Relaxed structures from a DFT study of these cases:
- N on O's site with added F near the interface of amorphous SiO2 on amorphous InGaZnO4
- N on O's site near the interface of amorphous SiO2 on amorphous InGaZnO4

They can include metastable forms and reference structures, such as a clean host or a free molecule. Learned potentials proposed many of the starting structures, and made any amorphous part.

A periodic cell (FGa20In20NO149Si35Zn20), relaxed in r2SCAN:
246
Lattice="11 0 0 0 11 0 0 0 26.3236" pbc="T T T"
O 6.873 4.546 0.042
Si 9.399 10.167 0.115
O 4.726 10.299 0.135
O 7.747 10.138 0.218
O 6.729 1.895 0.375
O 9.965 0.643 0.527
Zn 0.528 5.759 0.456
Zn 8.747 2.181 0.576
O 1.984 2.453 0.619
O 4.614 3.702 0.626
O 1.635 7.436 0.576
O 1.998 10.36 0.723
Ga 6.262 0.174 0.761
O 9.645 6.047 0.874
O 6.812 7.522 1.129
O 10.14 9.111 1.108
In 5.61 5.785 1.296
In 0.88 0.894 1.561
In 8.826 7.613 1.793
Zn 2.809 3.827 1.856
Ga 0.973 8.696 1.926
O 8.971 3.348 2.07
O 0.956 4.767 2.136
O 3.932 5.489 2.545
O 6.088 10.73 2.502
Zn 4.54 9.476 2.698
Ga 10.573 3.711 2.842
O 2.669 8.607 2.856
O 5.844 2.742 3.142
O 10.912 7.521 3.102
O 0.616 10.339 3.062
O 0.397 2.1 3.171
O 6.507 5.439 3.288
O 3.566 0.059 3.412
Zn 7.716 2.794 3.4
O 8.182 8.606 3.458
O 3.233 3.177 3.655
Ga 4.94 4.282 3.696
Zn 3.515 7.032 3.681
Zn 7.63 10.389 3.704
Zn 0.769 5.914 3.834
O 8.562 1.06 4.02
In 5.176 1.083 4.114
Zn 6.74 7.215 4.117
Ga 2.185 10.112 4.095
O 5.072 8.203 4.18
O 10.286 4.58 4.499
In 10.604 0.72 4.593
In 9.813 8.16 4.82
O 2.303 6.216 4.985
Ga 2.601 2.303 5.112
O 1.664 0.725 5.33
O 6.457 10.837 5.283
O 8.204 6.917 5.398
O 7.265 3.188 5.458
O 4.773 4.745 5.506
In 8.264 4.953 5.609
O 1.868 9.113 5.579
O 9.853 10.035 5.643
O 4.309 1.977 5.876
Zn 5.336 9.203 5.877
In 7.958 1.22 6.184
O 0.016 7.065 6.211
O 10.052 1.941 6.265
Zn 10.871 3.735 6.27
Ga 3.127 5.024 6.316
O 1.863 3.575 6.351
Ga 1.792 7.54 6.472
Ga 5.581 3.487 6.687
O 4.091 10.2 6.912
O 6.189 8.015 7.197
In 2.008 10.52 7.197
O 9.51 4.85 7.344
O 6.209 1.829 7.478
O 2.928 6.448 7.452
Ga 4.607 0.826 7.552
O 6.671 4.865 7.593
Zn 9.986 9.888 7.567
Ga 10.145 6.59 7.756
O 7.998 10.653 7.832
O 4.008 3.937 7.93
Ga 7.501 8.845 8.093
O 2.873 1.212 8.192
O 9.23 8.145 8.164
O 0.291 0.015 8.334
Zn 10.405 1.711 8.29
O 1.607 8.652 8.278
Ga 2.429 2.957 8.443
Zn 5.674 6.565 8.384
O 8.546 2.232 8.484
Ga 7.857 3.945 8.717
O 0.596 3.218 8.825
Ga 7.136 0.961 9.028
O 0.387 6.11 9.033
O 5.341 0.302 9.288
In 2.346 6.973 9.451
O 4.383 7.602 9.6
Zn 4.782 4.007 9.848
Ga 10.769 4.547 9.821
O 6.551 3.229 9.909
O 7.055 8.788 9.89
O 8.904 4.886 9.988
Zn 1.07 9.634 9.98
In 5.008 9.469 10.143
O 3.119 2.962 10.267
O 6.277 6.009 10.352
O 7.735 0.463 10.725
O 3.45 5.493 10.669
Ga 7.991 6.223 10.923
O 3.063 10.161 10.918
O 10.549 10.382 10.893
In 8.647 9.55 11.03
In 3.331 1.163 11.232
O 1.509 8.019 11.182
O 9.724 2.442 11.324
Ga 4.808 6.604 11.379
In 7.503 2.351 11.534
O 0.416 4.851 11.526
O 9.224 7.439 11.463
Zn 2.256 4.154 11.569
Ga 10.696 0.974 11.834
O 5.342 1.876 11.983
O 1.381 1.68 12.069
O 4.899 8.404 12.145
In 0.275 6.85 12.418
Zn 10.021 3.844 12.705
F 7.492 5.856 12.719
In 2.775 8.946 12.819
O 7.673 9.4 12.886
O 4.718 5.641 13.131
O 9.944 0.079 13.416
O 3.534 0.879 13.439
N 7.996 3.309 13.368
O 2.316 6.818 13.426
Si 5.078 1.394 13.536
O 2.561 4.136 13.503
Zn 8.547 7.727 13.54
Ga 5.878 9.14 13.642
O 10.088 5.617 13.739
O 10.399 8.366 13.683
O 6.055 0.088 13.791
Zn 8.001 0.145 13.818
O 1.367 10.1 13.809
Si 3.244 5.569 13.926
In 1.912 2.123 14.095
In 6.231 4.317 14.096
Si 10.828 9.86 14.145
O 10.855 2.768 14.191
O 8.249 2.147 14.347
O 5.251 2.587 14.57
O 6.804 7.83 14.623
O 4.168 9.164 14.584
Si 9.618 2.631 15.208
Si 9.845 5.532 15.339
O 3.545 5.639 15.516
O 8.78 6.7 15.736
O 10.346 9.998 15.71
O 9.243 4.087 15.793
O 6.455 5.403 15.751
Si 7.137 6.823 15.857
O 2.11 2.088 16.081
O 0.239 5.723 16.116
Si 4.108 9.691 16.136
O 9.861 1.525 16.334
O 5.434 10.589 16.355
O 2.805 10.557 16.508
O 7.952 10.8 16.541
Si 9.564 10.976 16.72
Si 3.712 5.121 17.043
O 4.508 3.732 17.05
Si 2.525 1.023 17.184
O 6.727 7.519 17.248
O 4.243 8.475 17.186
Si 6.56 0.187 17.318
O 6.372 1.79 17.451
Si 0.716 5.54 17.643
O 2.219 4.958 17.674
O 3.848 1.435 18.049
Si 5.025 2.54 17.987
O 4.55 6.109 18.024
Si 5.287 7.538 17.992
O 10.003 10.723 18.242
O 1.349 0.888 18.28
O 0.671 7.03 18.284
O 10.695 4.58 18.468
O 6.505 10.539 18.804
Si 10.981 0.722 19.081
O 10.149 2.099 19.248
O 5.389 3.133 19.454
O 5.7 8.106 19.461
Si 10.401 3.611 19.732
Si 1.203 7.431 19.741
O 2.66 8.135 19.655
Si 5.878 9.643 19.991
O 3.151 4.1 20.434
O 4.357 10.027 20.415
O 0.314 0.108 20.525
O 0.203 8.471 20.471
O 9.129 4.129 20.62
O 1.338 6.087 20.619
O 0.69 3.564 20.697
Si 4.723 3.897 20.697
O 5.322 5.392 20.912
Si 3.366 8.858 20.929
Si 1.801 4.632 21.118
Si 0.643 9.771 21.348
O 6.735 9.8 21.34
O 4.067 7.686 21.82
O 2.201 9.606 21.76
O 4.923 3.027 22.045
Si 5.052 6.437 22.119
Si 8.811 3.998 22.203
O 7.499 3.106 22.477
O 6.501 7.029 22.473
O 1.965 4.754 22.714
O 10.852 9.855 22.726
O 6.079 0.878 22.918
O 10.122 3.397 22.928
O 8.586 5.457 22.924
O 8.92 8.106 22.889
Si 6.773 10.419 22.854
Si 6.096 2.482 23.012
O 8.36 10.687 23.112
Si 7.902 6.909 23.229
O 4.422 5.567 23.362
Si 9.456 9.551 23.416
Si 2.986 5.025 23.926
O 6.152 9.435 23.955
O 5.791 2.953 24.529
Si 10.566 3.384 24.487
O 0.743 2.28 24.661
O 3.013 3.609 24.735
O 7.647 6.894 24.834
O 2.448 6.249 24.851
O 9.773 9.584 24.99
O 2.978 0.852 25.097
O 10.917 4.857 25.095
O 2.937 8.992 25.107
Si 2.233 2.309 25.333
O 9.145 3.092 25.265
In 8.698 5.194 25.632
In 6.198 8.38 25.674
Si 2.877 7.5 25.807
Si 3.154 10.419 25.899
Si 5.906 3.239 26.124
O 4.42 7.23 26.302

A periodic cell (FGa20In20NO149Si35Zn20, charge +3, net moment 1 μB), relaxed in r2SCAN:
246
Lattice="11 0 0 0 11 0 0 0 26.3236" pbc="T T T"
O 6.925 4.591 0.03
Si 9.447 10.176 0.09
Zn 8.852 2.126 0.344
O 7.794 10.177 0.3
O 4.727 10.341 0.336
Zn 0.636 5.847 0.417
O 10.05 0.642 0.482
O 6.818 1.965 0.511
O 1.766 7.481 0.603
O 2.036 2.488 0.664
O 4.728 3.721 0.75
O 1.991 10.374 0.745
Ga 6.324 0.214 0.816
O 9.744 6.053 0.943
O 10.246 9.131 1.04
O 6.915 7.548 1.19
In 5.687 5.853 1.259
In 0.914 0.958 1.592
O 9.143 3.363 1.81
Zn 2.947 3.857 1.85
In 8.951 7.678 1.82
Ga 1.053 8.806 1.868
O 1.133 4.865 2.128
O 4.131 5.619 2.633
Zn 4.508 9.704 2.611
O 6.108 10.99 2.601
Ga 10.688 3.816 2.663
Zn 7.823 2.702 2.931
O 2.696 8.752 2.892
O 10.967 7.641 3.068
O 0.587 10.458 3.09
O 0.463 2.23 3.202
O 3.497 0.244 3.387
O 8.296 8.866 3.391
O 6.702 5.599 3.457
O 3.481 3.175 3.612
O 6.164 2.966 3.682
Zn 3.633 7.215 3.666
Ga 5.058 4.463 3.821
Zn 0.85 6.064 3.78
Zn 7.644 10.586 3.801
In 5.078 1.281 4.134
O 8.545 1.311 4.089
Zn 6.846 7.573 4.095
O 5.145 8.444 4.126
Ga 2.166 10.247 4.107
O 10.217 4.688 4.27
In 10.572 0.886 4.623
In 9.92 8.383 4.781
In 8.221 5.127 4.917
Ga 2.542 2.471 5.036
O 2.381 6.419 4.952
O 8.306 7.104 5.326
O 6.454 0.105 5.365
O 1.6 0.918 5.383
O 4.749 4.907 5.61
O 1.682 9.297 5.571
O 9.783 10.233 5.649
O 4.206 2.133 5.949
Zn 5.404 9.414 5.857
O 1.696 3.825 6.029
Zn 10.75 3.903 6.069
O 0.119 7.142 6.069
In 7.798 1.543 6.233
O 7.301 3.755 6.243
O 9.9 2.118 6.341
Ga 3.018 5.154 6.279
Ga 1.851 7.716 6.429
O 3.959 10.393 6.626
Ga 5.384 3.592 6.82
O 9.428 5.09 7.037
O 6.234 8.205 7.142
In 1.96 10.677 7.2
O 3.147 6.682 7.399
Ga 4.63 0.838 7.513
O 6.083 1.992 7.625
Ga 10.157 6.73 7.56
Zn 9.954 10.048 7.568
O 3.682 4.043 7.87
Ga 7.907 4.564 8.043
Zn 5.125 6.91 7.973
O 9.299 8.254 8.027
O 8.087 10.678 8.061
Zn 10.445 1.854 8.22
O 1.635 8.754 8.247
Ga 7.543 8.819 8.217
O 6.082 5.071 8.264
O 0.278 0.156 8.365
O 2.958 1.207 8.449
O 8.554 2.816 8.593
Ga 2.393 2.965 8.638
O 0.569 3.314 8.847
O 0.478 6.172 8.758
O 5.526 10.728 8.878
Ga 7.093 0.504 9.397
In 2.308 7.089 9.43
N 7.704 2.317 9.536
Zn 4.715 4.405 9.623
O 8.844 5.405 9.565
Ga 10.692 4.786 9.661
O 4.45 7.716 9.702
O 7.351 8.31 10.033
Zn 0.946 9.603 9.975
O 7.026 3.196 10.205
O 3.211 3.09 10.365
In 4.712 9.672 10.41
O 3.396 5.619 10.585
Ga 7.861 6.551 10.679
O 2.68 10.124 10.922
O 10.423 10.309 10.872
O 7.595 0.196 11.146
In 2.914 1.166 11.101
O 1.386 7.919 11.2
O 4.958 0.615 11.388
O 0.381 4.91 11.36
O 6.293 5.83 11.369
Ga 4.675 6.748 11.43
O 9.683 2.323 11.478
In 8.644 9.42 11.477
Zn 2.279 4.306 11.589
Ga 10.63 0.807 11.944
O 9.047 7.292 11.883
O 1.205 1.718 12.1
In 7.775 2.108 12.143
O 4.711 8.498 12.229
In 0.158 6.81 12.493
Zn 10.358 3.771 12.636
F 8.075 4.241 12.63
Si 5.062 1.145 12.948
O 5.857 2.588 12.863
In 2.586 8.897 12.922
O 4.338 5.772 13.123
O 3.531 1.376 13.317
In 6.104 4.657 13.287
O 7.604 9.312 13.35
O 9.843 10.89 13.411
O 2.291 4.219 13.546
O 2.061 6.894 13.624
O 5.861 0.044 13.808
O 10.197 5.418 13.752
O 10.455 8.32 13.835
Ga 5.73 9.038 13.783
Zn 8.563 7.7 13.881
O 1.327 10.219 13.87
Si 2.982 5.623 14.062
In 1.813 2.147 14.171
O 10.759 2.618 14.192
Si 10.811 9.842 14.248
O 8.207 1.88 14.276
Zn 7.802 10.994 14.36
O 6.425 7.412 14.466
O 4.024 9.138 14.655
Si 9.457 2.463 15.151
O 6.422 4.911 15.25
Si 9.757 5.353 15.303
O 8.563 6.493 15.494
O 3.399 5.596 15.614
Si 6.878 6.383 15.643
O 9.102 3.94 15.7
O 10.342 9.989 15.804
O 2.151 1.988 16.114
O 0.042 5.678 16.193
Si 4.043 9.588 16.235
O 9.813 1.499 16.391
O 5.426 10.428 16.395
O 7.917 10.758 16.503
O 2.768 10.453 16.665
Si 9.542 10.964 16.802
O 4.415 3.639 17.045
Si 3.535 4.986 17.122
O 6.518 6.92 17.104
O 4.235 8.308 17.179
Si 6.516 0.114 17.348
Si 2.472 0.948 17.273
O 6.272 1.707 17.426
O 2.032 4.761 17.684
Si 0.569 5.453 17.699
Si 4.955 2.478 18.027
Si 5.21 7.306 17.988
O 3.783 1.373 18.148
O 4.316 5.971 18.152
O 1.237 0.859 18.296
O 0.633 6.937 18.335
O 9.898 10.696 18.332
O 10.526 4.524 18.504
O 6.585 10.464 18.816
Si 10.907 0.688 19.163
O 5.816 7.987 19.337
O 10.065 2.049 19.352
O 5.369 3.102 19.461
O 2.65 8.045 19.642
Si 10.339 3.569 19.793
Si 1.187 7.364 19.777
Si 5.917 9.511 19.944
O 4.381 9.907 20.268
O 3.171 4.084 20.506
O 0.216 8.439 20.494
O 0.296 0.07 20.586
O 0.693 3.537 20.669
Si 4.748 3.875 20.729
O 9.092 4.12 20.686
O 1.327 6.052 20.697
O 5.383 5.36 20.918
Si 3.382 8.797 20.879
Si 1.794 4.587 21.161
O 6.687 9.675 21.345
Si 0.682 9.727 21.373
O 2.256 9.582 21.725
O 4.126 7.659 21.778
O 4.984 3.023 22.086
Si 5.091 6.407 22.117
Si 8.84 3.978 22.27
O 6.522 6.992 22.546
O 7.563 3.058 22.593
O 1.955 4.683 22.771
O 10.935 9.781 22.783
Si 6.807 10.384 22.815
O 6.109 0.841 22.888
O 10.229 3.436 22.901
O 8.952 8.07 22.853
Si 6.137 2.438 23.048
O 8.61 5.421 23.026
O 8.409 10.656 22.974
O 4.432 5.544 23.349
Si 7.945 6.89 23.256
Si 9.48 9.522 23.363
Si 3.007 5.029 23.938
O 6.234 9.475 24.013
Si 10.661 3.438 24.454
O 5.821 2.854 24.601
O 0.81 2.315 24.692
O 3.083 3.652 24.823
O 2.508 6.285 24.857
O 7.747 6.93 24.879
O 9.681 9.578 24.958
O 10.996 4.891 25.121
O 3.045 9.037 25.144
O 3.047 0.883 25.17
O 9.193 3.163 25.159
Si 2.291 2.341 25.373
In 8.797 5.229 25.663
In 6.34 8.385 25.688
Si 2.979 7.529 25.801
Si 3.195 10.45 25.959
Si 5.974 3.265 26.156
O 4.53 7.243 26.284

A periodic cell (FGa20In20NO149Si35Zn20, charge +3, net moment 1 μB), relaxed in r2SCAN:
246
Lattice="11 0 0 0 11 0 0 0 26.3236" pbc="T T T"
Si 9.424 10.054 0.126
O 4.783 10.298 0.144
O 7.763 10.079 0.241
Zn 8.887 2.092 0.334
O 6.83 1.913 0.415
O 10.018 0.543 0.465
Zn 0.584 5.79 0.512
O 1.678 7.47 0.536
O 2.056 2.451 0.634
O 4.699 3.681 0.616
Ga 6.323 0.178 0.713
O 2.092 10.374 0.736
In 5.483 5.795 0.987
O 9.679 6.065 0.972
O 6.735 7.493 1.169
O 10.114 9.057 1.202
In 0.901 0.886 1.489
O 9.262 3.33 1.788
Zn 3.038 3.671 1.937
In 8.731 7.566 1.917
Ga 1.055 8.689 1.913
O 1.226 4.796 2.167
O 6.142 10.9 2.499
Ga 10.793 3.725 2.708
O 4.341 5.456 2.7
Zn 4.753 9.434 2.683
O 2.819 8.628 2.812
Zn 8.024 2.607 2.977
O 0.507 2.093 3.122
O 0.063 7.534 3.119
O 0.765 10.358 3.053
O 6.262 3.003 3.364
O 3.498 2.614 3.505
O 8.261 8.642 3.624
Zn 3.711 7.081 3.671
Zn 7.685 10.455 3.714
O 7.061 5.678 3.839
Ga 5.541 4.618 3.865
Zn 0.887 5.94 3.895
O 8.709 1.11 3.964
In 5.199 1.353 3.993
Ga 2.305 10.059 4.087
O 4.004 10.667 4.08
O 5.267 8.186 4.175
O 10.376 4.539 4.363
In 10.747 0.779 4.586
Zn 6.948 7.492 4.845
In 10.059 8.312 4.797
O 2.476 6.341 4.972
Ga 2.735 2.325 5.136
In 8.456 4.937 5.195
O 6.541 0.145 5.263
O 1.757 0.778 5.364
Zn 5.243 9.654 5.526
O 4.839 4.668 5.567
O 1.713 9.183 5.564
O 9.923 10.161 5.658
O 8.623 6.952 5.761
O 1.868 3.747 5.938
O 4.419 1.943 6.035
O 7.37 3.306 6.127
O 0.164 6.974 6.072
In 8.097 1.279 6.155
O 10.125 1.961 6.302
Zn 10.961 3.735 6.266
Ga 3.165 5.11 6.266
Ga 1.825 7.62 6.462
Ga 5.548 3.426 6.863
O 6.269 8.337 6.862
O 4 10.043 7.013
O 9.463 4.819 7.174
In 1.935 10.629 7.192
O 3.183 6.706 7.426
Ga 9.91 6.697 7.406
Zn 10.02 9.953 7.6
Ga 4.656 0.699 7.658
O 3.676 4.04 7.841
Zn 4.575 8.2 7.775
O 8.153 10.766 7.847
O 5.959 1.956 8.089
O 6.306 4.769 8.107
O 9.22 8.264 8.099
Ga 7.438 8.965 8.123
O 1.57 8.744 8.222
Ga 8.032 4.095 8.256
O 0.298 0.104 8.444
O 2.95 1.175 8.37
Zn 10.364 1.777 8.364
Ga 2.406 2.937 8.641
O 8.527 2.35 8.662
O 0.551 3.354 8.672
O 0.312 6.252 8.721
O 5.792 10.575 8.883
Ga 7.256 0.913 9.088
Zn 4.685 5.162 9.075
In 2.133 7.125 9.448
Ga 10.697 4.793 9.612
O 8.787 5.187 9.692
O 4.302 7.956 9.692
O 7.282 8.344 9.927
Zn 0.933 9.726 9.998
N 6.391 3.119 10.324
O 2.896 3.037 10.407
O 3.413 5.724 10.464
In 4.777 9.869 10.493
O 5.404 3.641 10.586
Ga 7.883 6.602 10.577
O 7.635 0.471 10.857
O 2.678 10.209 10.961
O 10.393 10.36 10.967
O 1.328 8.007 11.208
In 8.516 9.542 11.248
In 2.824 1.221 11.302
O 0.399 4.98 11.32
O 6.293 6.027 11.35
Ga 4.658 6.891 11.36
O 4.928 0.761 11.488
O 9.693 2.37 11.536
Zn 2.305 4.421 11.553
O 9.038 7.405 11.771
Ga 10.575 0.829 12.067
In 7.78 2.137 12.168
O 4.692 8.6 12.225
O 1.135 1.708 12.32
F 7.954 4.287 12.43
In 0.076 6.883 12.466
Zn 10.421 3.815 12.627
In 2.554 8.935 12.908
O 5.887 2.666 13.007
O 4.292 5.88 13.05
Si 5.052 1.26 13.064
O 7.537 9.462 13.123
In 6.07 4.78 13.241
O 3.526 1.487 13.458
O 2.289 4.289 13.521
O 2.003 6.949 13.606
O 9.814 10.953 13.555
O 10.101 5.464 13.699
Zn 8.479 7.831 13.742
Ga 5.701 9.165 13.762
O 5.86 0.133 13.883
O 10.371 8.347 13.873
O 1.292 10.193 13.9
Si 2.958 5.703 14.027
Zn 7.841 0.04 14.342
O 8.205 1.956 14.278
In 1.785 2.277 14.29
O 10.744 2.77 14.28
Si 10.784 9.847 14.313
O 6.502 7.609 14.459
O 3.995 9.193 14.643
Si 9.421 2.555 15.188
O 6.39 5.084 15.189
Si 9.713 5.425 15.272
O 8.569 6.601 15.475
O 3.412 5.657 15.568
Si 6.903 6.527 15.619
O 9.026 4.033 15.717
O 10.373 10.013 15.882
O 0.032 5.711 16.136
O 2.028 2.034 16.232
Si 4.007 9.616 16.23
O 9.766 1.554 16.407
O 5.412 10.41 16.406
O 7.907 10.776 16.473
O 2.753 10.505 16.669
Si 9.526 0.01 16.818
O 4.394 3.656 16.973
Si 3.543 5.024 17.07
O 6.508 7.039 17.076
O 4.165 8.319 17.161
Si 6.506 0.129 17.323
Si 2.436 0.968 17.337
O 6.248 1.723 17.364
O 2.035 4.811 17.622
Si 0.57 5.5 17.643
Si 4.947 2.512 17.976
Si 5.184 7.354 17.962
O 4.343 5.982 18.109
O 3.774 1.416 18.16
O 0.658 6.985 18.281
O 1.246 0.807 18.408
O 9.843 10.75 18.358
O 10.531 4.575 18.465
O 6.587 10.507 18.802
Si 10.864 0.707 19.21
O 10.053 2.096 19.337
O 5.784 8.03 19.317
O 5.401 3.167 19.383
O 2.675 8.106 19.616
Si 1.219 7.401 19.727
Si 10.339 3.62 19.754
Si 5.94 9.544 19.935
O 4.42 9.954 20.317
O 3.181 4.055 20.45
O 0.235 8.451 20.465
O 0.698 3.56 20.615
O 1.384 6.069 20.616
O 0.174 0.082 20.652
Si 4.764 3.89 20.671
O 9.119 4.188 20.676
O 5.348 5.392 20.885
Si 3.389 8.845 20.875
Si 1.813 4.597 21.09
O 6.776 9.678 21.304
Si 0.658 9.731 21.378
O 2.246 9.641 21.69
O 4.106 7.687 21.776
O 5.031 3.012 22.005
Si 5.064 6.424 22.097
Si 8.86 3.985 22.254
O 7.606 3.02 22.525
O 6.51 6.979 22.52
O 1.945 4.684 22.7
O 6.155 0.819 22.834
O 10.949 9.702 22.81
Si 6.84 10.354 22.794
O 10.252 3.463 22.895
O 8.951 8.015 22.877
Si 6.173 2.417 22.972
O 8.573 5.39 23.063
O 8.432 10.592 23.08
O 4.409 5.552 23.326
Si 7.908 6.864 23.269
Si 9.507 9.443 23.421
Si 2.967 5.039 23.882
O 6.188 9.431 23.936
O 5.835 2.846 24.517
Si 10.646 3.427 24.459
O 0.791 2.301 24.693
O 3.045 3.669 24.773
O 2.416 6.306 24.752
O 7.679 6.909 24.888
O 9.754 9.43 25.017
O 3.051 0.89 25.101
O 9.171 3.134 25.139
O 2.964 9.046 25.059
O 10.97 4.866 25.171
Si 2.291 2.342 25.34
In 8.789 5.219 25.664
Si 2.861 7.542 25.703
In 6.277 8.405 25.65
Si 3.214 10.448 25.876
Si 5.991 3.211 26.078
O 4.413 7.236 26.178
O 6.918 4.548 26.318

A periodic cell (FGa20In20NO149Si35Zn20, charge +2), relaxed in r2SCAN:
246
Lattice="11 0 0 0 11 0 0 0 26.3236" pbc="T T T"
O 6.936 4.575 0.038
Si 9.453 10.152 0.092
O 7.799 10.154 0.285
O 4.753 10.322 0.273
Zn 8.86 2.115 0.354
Zn 0.64 5.826 0.443
O 10.054 0.622 0.469
O 6.82 1.942 0.469
O 2.053 2.473 0.646
O 1.765 7.469 0.598
O 4.723 3.712 0.711
O 2.017 10.363 0.727
Ga 6.327 0.199 0.799
O 9.749 6.05 0.939
O 10.239 9.11 1.053
O 6.923 7.52 1.179
In 5.692 5.834 1.268
In 0.93 0.933 1.574
O 9.152 3.359 1.808
In 8.948 7.652 1.845
Zn 2.949 3.839 1.854
Ga 1.053 8.78 1.891
O 1.133 4.846 2.143
O 4.138 5.591 2.633
Zn 4.527 9.659 2.633
O 6.111 10.943 2.575
Ga 10.691 3.794 2.688
O 2.706 8.721 2.89
Zn 7.855 2.69 2.959
O 10.964 7.609 3.08
O 0.61 10.428 3.065
O 0.464 2.196 3.171
O 3.523 0.201 3.387
O 8.281 8.815 3.419
O 6.717 5.569 3.504
O 6.143 2.942 3.568
O 3.489 3.144 3.6
Zn 3.615 7.177 3.677
Ga 5.072 4.44 3.826
Zn 0.812 6.02 3.839
Zn 7.643 10.551 3.788
In 5.095 1.268 4.117
O 8.556 1.262 4.059
O 5.147 8.391 4.121
Ga 2.175 10.228 4.113
Zn 6.85 7.519 4.166
O 10.22 4.649 4.303
In 10.584 0.88 4.617
In 9.927 8.355 4.799
Ga 2.566 2.453 5.038
In 8.228 5.07 5.005
O 2.362 6.412 4.97
O 6.44 0.081 5.339
O 1.626 0.888 5.345
O 8.331 7.058 5.365
O 4.735 4.879 5.61
O 1.641 9.264 5.557
O 9.8 10.216 5.623
Zn 5.356 9.405 5.824
O 4.239 2.111 5.937
O 1.679 3.815 5.959
O 0.084 7.103 6.11
O 7.291 3.596 6.199
Zn 10.744 3.841 6.168
In 7.856 1.434 6.261
O 9.938 2.06 6.336
Ga 2.997 5.13 6.281
Ga 1.816 7.7 6.459
O 3.918 10.36 6.618
Ga 5.395 3.57 6.823
O 9.363 5.021 7.088
O 6.204 8.228 7.116
In 1.904 10.676 7.181
O 3.129 6.655 7.419
Ga 4.595 0.787 7.527
Ga 10.027 6.733 7.561
Zn 9.924 10.065 7.554
O 6.021 1.967 7.702
O 3.566 3.983 7.831
O 8.059 10.826 7.915
Zn 5.157 6.9 7.978
O 9.194 8.3 8.002
Ga 7.923 4.248 8.128
O 6.092 4.955 8.198
O 1.624 8.76 8.234
Ga 7.438 9.017 8.184
O 0.239 0.168 8.381
O 2.917 1.178 8.397
Zn 10.218 1.816 8.369
Ga 2.264 2.892 8.616
O 8.399 2.503 8.669
O 0.457 3.335 8.746
O 0.364 6.24 8.799
O 5.63 10.771 8.867
Ga 7.093 1.04 9.179
In 2.278 7.106 9.427
Zn 4.496 4.459 9.482
O 8.765 5.259 9.623
Ga 10.65 4.786 9.658
O 4.457 7.737 9.684
O 7.301 8.37 9.968
Zn 1.013 9.674 9.963
O 2.988 3.052 10.347
In 4.847 9.722 10.393
N 6.485 2.554 10.508
O 3.37 5.645 10.588
Ga 7.898 6.614 10.61
O 5.778 3.533 10.68
O 7.767 0.349 10.815
O 2.782 10.157 10.895
O 10.53 10.306 10.962
In 2.973 1.176 11.211
O 1.432 7.963 11.2
O 0.368 4.941 11.35
In 8.633 9.518 11.261
Ga 4.699 6.788 11.394
O 5.052 0.697 11.504
O 9.761 2.326 11.52
O 6.379 6.029 11.454
Zn 2.235 4.323 11.589
O 9.124 7.383 11.751
Ga 10.683 0.812 12.013
O 1.26 1.691 12.213
In 7.834 2.05 12.156
O 4.739 8.551 12.204
F 8.076 4.221 12.514
In 0.161 6.857 12.461
Zn 10.354 3.8 12.645
In 2.63 8.903 12.89
Si 5.112 1.177 13.101
O 4.37 5.828 13.102
O 7.621 9.402 13.126
O 5.907 2.584 13.181
In 6.13 4.669 13.209
O 3.558 1.312 13.435
O 2.35 4.231 13.542
O 9.9 10.921 13.498
O 2.07 6.902 13.609
O 10.17 5.458 13.719
Zn 8.548 7.774 13.746
Ga 5.765 9.103 13.734
O 5.921 0.039 13.909
O 10.441 8.312 13.863
O 1.365 10.159 13.892
Si 3.019 5.651 14.037
In 1.852 2.196 14.226
O 10.81 2.7 14.244
O 8.278 1.88 14.277
Si 10.848 9.819 14.28
Zn 7.905 10.976 14.319
O 6.571 7.591 14.489
O 4.058 9.137 14.642
Si 9.495 2.495 15.168
O 6.445 5.041 15.162
Si 9.767 5.386 15.281
O 8.621 6.553 15.498
O 3.434 5.615 15.594
Si 6.949 6.473 15.614
O 9.099 3.975 15.695
O 10.404 9.985 15.846
O 2.118 1.996 16.179
O 0.082 5.66 16.156
Si 4.064 9.578 16.22
O 9.839 1.517 16.407
O 5.446 10.402 16.432
O 7.953 10.753 16.49
O 2.798 10.457 16.658
Si 9.575 10.974 16.804
O 4.445 3.633 17.008
Si 3.579 4.992 17.092
O 6.552 6.964 17.085
O 4.226 8.288 17.163
Si 6.554 0.107 17.337
Si 2.493 0.935 17.297
O 6.301 1.702 17.407
O 2.077 4.774 17.664
Si 0.607 5.452 17.662
Si 4.985 2.479 18
Si 5.235 7.314 17.963
O 3.815 1.376 18.149
O 4.372 5.958 18.133
O 0.663 6.939 18.301
O 9.908 10.707 18.343
O 1.288 0.802 18.357
O 10.57 4.528 18.486
O 6.631 10.479 18.819
Si 10.925 0.679 19.18
O 10.105 2.057 19.341
O 5.83 7.999 19.319
O 5.4 3.118 19.429
O 2.678 8.055 19.614
Si 1.217 7.368 19.742
Si 10.375 3.578 19.775
Si 5.947 9.52 19.93
O 4.41 9.916 20.261
O 3.199 4.079 20.497
O 0.243 8.437 20.465
O 0.265 0.067 20.62
O 0.722 3.543 20.661
Si 4.779 3.872 20.707
O 9.127 4.127 20.669
O 1.364 6.056 20.663
O 5.406 5.358 20.907
Si 3.406 8.802 20.856
Si 1.823 4.594 21.143
O 6.714 9.672 21.336
Si 0.694 9.714 21.368
O 2.276 9.588 21.697
O 4.14 7.657 21.757
O 5.02 3.004 22.053
Si 5.103 6.404 22.104
Si 8.866 3.973 22.253
O 6.533 6.988 22.535
O 7.594 3.038 22.56
O 1.967 4.7 22.753
O 10.966 9.725 22.789
Si 6.84 10.37 22.81
O 6.146 0.83 22.894
O 10.249 3.435 22.896
O 8.966 8.048 22.853
Si 6.168 2.431 23.029
O 8.615 5.409 23.008
O 8.445 10.636 22.967
O 4.442 5.54 23.331
Si 7.95 6.874 23.254
Si 9.505 9.494 23.367
Si 3.019 5.023 23.926
O 6.269 9.45 23.998
Si 10.668 3.428 24.455
O 5.846 2.876 24.571
O 0.817 2.302 24.682
O 3.091 3.634 24.789
O 2.521 6.27 24.855
O 7.746 6.907 24.873
O 9.702 9.551 24.96
O 3.055 0.869 25.141
O 0.005 4.876 25.128
O 3.046 9.017 25.126
O 9.199 3.146 25.155
Si 2.302 2.326 25.358
In 8.803 5.213 25.673
In 6.342 8.376 25.69
Si 2.981 7.517 25.801
Si 3.21 10.435 25.935
Si 5.982 3.254 26.139
O 4.531 7.233 26.287
